DFT results

orthorhombic ordered WS0.5Se1.5 [Pmn21], 2D form, 1 layer thick
functional: r²SCAN+rVV10
remark: doubtful
VBM depth below vacuum: 5.62 eV

trigonal ordered Cd0.5Hg0.5Se0.5Te0.5(11-20) [P3m1], 9.1 Å thick film
functional: DFT-PBE
γ_surf: 0.11 J m-2

orthorhombic ordered InP0.25As0.75 [Amm2], Sn_As (site 2 of 2), 8.33% Sn substitution
functional: DFT-r2SCAN
remark: doubtful
total spin moment per cell: 0.168 Bohr magnetons
maximum site-projected spin moment: 0.033 Bohr magnetons

ordered HfS0.75Se1.25, 2D form
functional: DFT-r2SCAN
electron affinity χ: 5.00 eV

orthorhombic PtNiGeSi [Pmn21]
functional: DFT-PBEsol
unit cell dimension a: 3.519 Å
lattice parameter b: 5.488 Å
unit-cell edge length c: 5.832 Å

monoclinic Ga2S2Se(010) [Cc], 9.8 Å thick film
functional: DFT-PBEsol
average distance from each atom to its closest neighbor: 2.309 Å
slab thickness d between the centres of the outermost atoms: 8.717 Å
shortest interatomic distance d_min: 2.228 Å

monoclinic ordered AlP0.5As0.5 [Cm], Va_Al^0 (site 2 of 6), supercell of 48 atoms
functional: DFT-PBEsol
mean radial displacement of the defect's first coordination shell (positive outward): -0.237 Å
maximum host-atom displacement Δr_max: 0.341 Å

cubic MnZn [Pm-3m]
functional: DFT-PBEsol
DOS within ~0.4 eV of EF: 0.582 states/eV per atom
spin polarization near the Fermi level: -41.41 %
maximum site-projected spin moment: 2.765 Bohr magnetons
experiment: Mn0.50Zn0.50 (alloy, β1, CsCl type, Pm-3m): ordered moment = 3.4 μB (for Mn, canted, total Mn moment, neutron diffraction)

rhombohedral LiAlSn2O6 [R3], Va_Li^0, supercell of 40 atoms
functional: PBE+D3
total spin moment per cell: 1 Bohr magnetons
maximum site-projected spin moment: 0.203 Bohr magnetons

NiAs-type chromium monotelluride(11-20), 10.1 Å thick film
functional: DFT (LDA)
calculated bandgap: 0.00 eV
experiment: bulk CrTe (B8_1 (NiAs type), P63/mmc): band gap = 0 eV (metallic, no gap)

monoclinic ordered In0.5Ga1.5AlAsN2 [Cm]
functional: WC
DOS within ~0.4 eV of EF: 0.126 states/eV per atom
energy of mixing ΔE_mix (reference states: InGa3Al2N6 and InGa3Al2As6, both in space group Cm): 232.8 meV/atom

triclinic Ge11Si [P1], Va_Ge^0 (site 2 of 11), 24-atom cell, Si-rich growth conditions
functional: DFT (LDA)
remark: doubtful: it includes the strain energy of another functional's geometry
ΔEf: 2.60 eV

rock-salt magnesium sulfide(001) [Fm-3m], 10.4 Å thick film
functional: DFT-r2SCAN
γ_surf: 0.49 J m-2

Al3NPAs [Imm2]
functional: DFT-r2SCAN
unit cell dimension a: 3.676 Å
lattice parameter b: 3.679 Å
unit-cell edge length c: 15.15 Å

trigonal ordered In0.5Ga0.5Se0.5Te0.5 [P3m1], 2D form, 3-layer stack
functional: PBE+D3(BJ)
remark: doubtful
VBM depth below vacuum: 4.91 eV

La3Y3Nb2O14 [Pm]
functional: DFT-PBEsol
E_form: -3.46 eV/atom